DFT results

Within PBEsol on r2SCAN geometries, an extra Sc atom in amorphous Si2N2O (charge +1, Fermi level at mid-gap, mean over cells' lowest sites) (remark: not checked against measurements; a learned potential made the glass; the guest binds to a flaw of the glass in some cells; the glass settled further in some cells) is found to have an insertion energy relative to bulk Sc of -1.96 eV and an E_sol vs. isolated Sc atom of -6.49 eV. Mo(N(CH3)2)3(NH3)* → Mo(N(CH3)2)3(NH2)* + H* on Mo/N-terminated β-Mo2N(001) was studied in rev-vdW-DF2 (remark: this method puts whole depositions too far uphill), where its energy change of the surface reaction, each species adsorbed on its own equals -0.99 eV. Within DFT-r2SCAN, α-Ga2O3 (R-3c) with Mo on 6.25% of the Ga sites (2.6×10²¹ cm⁻³) (periodic array of neutral dopants, at the undoped r2SCAN lattice, no spin-orbit coupling) (remark: not checked against measurements) is found to have a conduction electron group velocity as a fraction of the undoped band's at the filling level for one electron per dopant atom, corrected for folding by the dopant superlattice of 0.86, a Bloch character of the unfolded conduction band at the filling level for one electron per dopant atom of 79 %, a fraction of conduction-band weight on molybdenum at the level one electron per dopant would fill to of 12 % and a fraction of the conduction band on the replaced host atom prior to doping, at the filling level for one electron per dopant of 3.2 %. Within DFT (LDA), perovskite NaTaO3 ((111) film at 0% biaxial strain, space group Pnma, pseudocubic axes a ≤ b ≤ c, single domain at 0 K and fixed strain) (remark: the same calculation in r2SCAN+rVV10 missed its lab check; functionals give different space groups; the soft mode is very sensitive to the pseudopotentials) is found to have a minimum eigenvalue of the total (electronic + ionic) dielectric tensor of 96.1, an intermediate principal component of the diagonalized static dielectric tensor of 113 and a largest principal component of the total (electronic + ionic) static dielectric tensor of 128. Within DFT-r2SCAN, the F-for-O substitution in amorphous In-Ga oxide with 2 In to every 1 Ga (per-site values, averaged) (remark: a learned potential made the glass; not checked against measurements; the sites that gave a value needn't be typical; some of the neutral vacancies are shallow in r2SCAN, and may ionise in a larger cell) is found to have a Fermi level, counted upwards from the conduction band minimum, at which the ion takes two electrons and parts into a neutral O vacancy and a distant ion (charge +1) of 1.09 eV. The band of the C-C stretch of CH bonded to two C and Ru (the 3rd highest in wavenumber of 5 such; one mode per cell) at the reacting site after the step RuCp2 → Ru(C5H5)* + C5H5* on bare Ru(0001) (1.0 nm² cell) was studied in DFT-PBEsol (remark: such values missed their lab check in r2SCAN+rVV10; the product may have lower forms), where its harmonic frequency equals 1115 cm⁻¹. A Cl atom (bonded to Hf; one of 2 alike) of intact adsorbed HfCl4 on GaN(10-10) with one NH2 adsorbed at each top-layer Ga site and one H at each top-layer N site (surface concentration Γ = 1.01 nm⁻²) was studied in r2SCAN+rVV10, where its interatomic distance between bonded Cl and Hf atoms equals 2.36 Å and its height above the topmost non-hydrogen atom of the adsorbate-free surface equals 3.3 Å. Within r2SCAN+rVV10, one Ar atom in glassy Ta3N5 (at one cell's bottleneck, in a ring of 5 Ta and 5 N atoms, centred 1.58 Å from the nearest atom of the undisturbed glass, closest contact Ar to N 2.49 Å, at the transition state) (remark: a learned potential made the glass; bonds of the glass change; a lower path may be missing) is found to have a Bader charge on Ar of -0.08 e, a largest shift in position of a host atom of 1.74 Å and a strain energy E_strain of the host glass of 3.98 eV. A C atom (in C4H13N2Si; bonded to 3 H and N; C-N 1.45 Å; one of 2 alike) of the adsorbed product of the step O-H* + SiH(NMe2)3 → O-SiH(NMe2)2* + HNMe2 on chlorinated α-Al2O3(0001), with 5.1 terminal Cl and 5.1 bridging OH per nm² (surface concentration Γ = 0.73 nm⁻²) was studied in r2SCAN on r2SCAN+rVV10 geometries (remark: the product may have lower forms), where its C Bader charge (ground state) equals 0.37 e, its QTAIM charge of C in the presence of the core hole, including the hole's charge equals -0.76 e, its screening electrons gained by the adsorbate with the core hole (Bader count, which overstates charge transfer) equals 0.12 and its initial-state C 1s CLS range over like atoms (max − min) equals 0.08 eV. The etch step (*N)3Si(NH2) + HF(g) + NH3(g) → (*N)2SiF(NH2) + *NH + NH3(g) (HF breaking the Si-N back bond, with NH3 as the proton's relay) on amorphous Si3N4 with NH2 and NH surface densities of 4.3 and 4.3 nm⁻² (initial coordination shell of the reacting Si: 4 N at 1.73, 1.73, 1.79 and 1.79 Å, scissile bond 1.79 Å, supercell area 1.16 nm²) was studied in r2SCAN+rVV10 (remark: one patch of a glass that a learned potential made; one site of one small amorphous model; the surface is metastable, as it has a lower form), where its ΔE_ZPE (coadsorption of both molecules, before reaction) equals 0.16 eV. The H interstitial (H(i)) in ZnTe (M_tot = 1 μ_B at q = 0, M_tot = 0 μ_B at q = -1) was studied in HISS (remark: one charge is never the lowest (negative U); one vibration describes it poorly; such barriers missed their lab check, and real ones can be far lower), where its classical electron trapping barrier from configuration-coordinate potential energy curves, defect charge 0 before capture equals 0.00 eV. The reaction Si-Si + HBr → Si-Br + H-Si of one molecule with one Si-Si bond in amorphous SiC:H with a hydrogen content of 42 at.% (simulation cell Si40C44H60) (at one 2.31 Å bond picked as typical, with the attacked Si bonded to 1 H, 2 C and 1 Si, and the leaving Si to 2 C and 2 Si at angles of 103°, 113° and 114° to the bond, before the molecule comes) was studied in r2SCAN+rVV10 (remark: the glass is a bond-switching model), where its partial charge of the attacked silicon from Bader analysis equals 2.11 e and its Bader effective charge of the departing Si atom equals 1.54 e. the Si_Mo substitutional defect at the (103) symmetric [010]-tilt grain boundary in C11b MoSi2 (one antisite per 0.99 nm² of boundary area) was studied in DFT-PBEsol (remark: not checked against measurements), where its min E_seg vs. substitutional solute in bulk MoSi2 (E_seg < 0: segregation favored) equals -0.89 eV. Within r2SCAN + transition-state theory with a kT/h prefactor, three-coordinated Si bonded to one Ge, one O and one Si near the interface of HfO2/SiO2 on Si0.5Ge0.5(001) biaxially strained to Si (0.4 Å into the Si0.5Ge0.5 from interface 4, the lower (001) face of Si0.5Ge0.5 against SiO2, total charge 0, reaction: Si-H + H′2 → Si-H′ + HH′) (remark: one path at one site in one model; the same calculation in HSE06 missed its lab check) is found to have a log10 of the forward rate constant (s⁻¹) from the ZPE-corrected barrier at 125 °C of -16.1 and a log10 of the forward rate constant (s⁻¹) from the ZPE-corrected barrier at 400 °C of -4.0. Within r2SCAN ΔSCF on r2SCAN+rVV10 geometries, an I atom (in I3Ti; bonded to Ti; one of 3 alike) of reacted TiI4 (split into ClI3Ti (with Cl from the slab, with no bond to the surface) and I (on Si)) on Si(100)-(2×1) with the dangling bond of every dimer atom saturated by one Cl (surface concentration Γ = 0.85 nm⁻²) (remark: its lab check passed, but had no case like this; other products may be lower; less sure, as electrons probably drifted into a level that the hole pulls down) is found to have an I 3d5/2 core-level binding energy (CLBE, from the surface's pre-adsorption vacuum level, aligned to one measured peak) of 625.42 eV. A Ga atom (bonded to 4 O and 1 H; to 4 O without the defect; 1.79 Å from the defect) at an O vacancy holding one H (charge -1; as H on metal; the missing O was bonded to 3 Ga; nearest metals Ga at 1.8 Å, Ga at 1.8 Å, Ga at 2.5 Å, Ga at 3.4 Å and Ga at 3.7 Å) in amorphous Ga-Zn-O with Ga:Zn = 5:1 was studied in DFT-r2SCAN (remark: such values missed their lab check; a learned potential made the glass; metals trap two of the electrons), where its ⁷¹Ga C_Q equals 18.1 MHz and its ηQ equals 0.05.